Computed values

crystal, symmetry, method, remark, density of states within about 0.4 eV of the Fermi level [states/eV per atom], spin polarisation near the Fermi level [%], largest spin moment on one atom [μB]
orthorhombic InMnTiS3, Cmcm, BEEF-vdW, not the ground state, 0.535, -35.89, 2.955